Compound	Symmetry	Method	Formation energy referenced to the P3m1 phases of LiAgAt$_2$ and LiAuAt$_2$ [meV per atom]
Ag$_2$At$_6$AuLi$_3$	P31m	hybrid DFT (HSE06)	1.314